[r2SCAN+rVV10] (100) surface of Si0.5Ge0.5 with each dimer capped by OH at silicon and H at germanium, the groups alternating sides along the row, C atom (in C4F6; bonded to 2 C and F) of reacted hexafluorobutadiene (inserted into a surface Ge-Si bond), θ = 0.82 nm⁻² (remark: one random arrangement of the alloy; other products may be lower): shortest C–C bond = 1.33 angstrom, length of the longest carbon–carbon bond = 1.49 angstrom, carbon–fluorine bond length = 1.36 angstrom, height relative to the topmost heavy atom of the surface before adsorption = 1.4 angstrom
[r2SCAN+rVV10] (111) face of TiN with NH filling all positions of the missing next nitrogen layer, C atom (bonded to 2 C and O) of intact adsorbed hexafluoroacetylacetone (enol), θ = 1.08 nm⁻² (remark: an idealized termination; a bond of the surface opens): shortest C–C bond = 1.35 angstrom, length of the longest carbon–carbon bond = 1.49 angstrom, carbon–oxygen bond length = 1.36 angstrom, height relative to the topmost heavy atom of the surface before adsorption = 3.3 angstrom
[r2SCAN+rVV10] bare NiAl(110), C atom (in a molecule with no bond to the surface; bonded to 3 C and Pt) of intact adsorbed Pt(MeCp)Me3, coverage 1.08 per nm²: shortest C–C bond = 1.42 angstrom, length of the longest carbon–carbon bond = 1.49 angstrom, carbon–platinum bond length = 2.36 angstrom, height relative to the topmost heavy atom of the surface before adsorption = 3.4 angstrom